Computed values

Cu(CH3C(O)CHC(CH2)O) adsorbed on Al/Cu-terminated θ-CuAl2(101) by rev-vdW-DF2 (remark: some starts fell apart, so it may be short-lived) => longest C-O bond length within the adsorbate 1.35 Å